* NiTl3 in P42/mnm: r2SCAN formation energy 0.18 eV per atom
* Zr$_{5}$Ge$_{3}$ in I4/mcm, #140: r2SCAN bulk modulus 127 GPa
* chalcopyrite Ga$_{0.5}$Al$_{0.5}$As(110) surface: r2SCAN ionization potential 5.40 eV
* PbSiTeO$_{6}$ in P312, #149: r2SCAN formation energy -1.77 eV per atom
* Ni$_{2}$La$_{3}$Li$_{3}$Ge(10$\bar{1}$0) surface in P$\bar{6}$2m, #189, spin-paired calculation: r2SCAN surface energy 0.74 J/m²
* AuAgSe in C2/m, #12: r2SCAN formation energy -0.13 eV per atom
* In$_{14}$Cd$_{9}$GeS$_{32}$(01$\bar{1}$2) surface in R3m, #160: r2SCAN surface energy 0.47 J/m²
* Ca23HgSb8(BO3)8 in P1, (10-1) surface: r2SCAN (remark: may be polar) surface energy 0.83 J/m²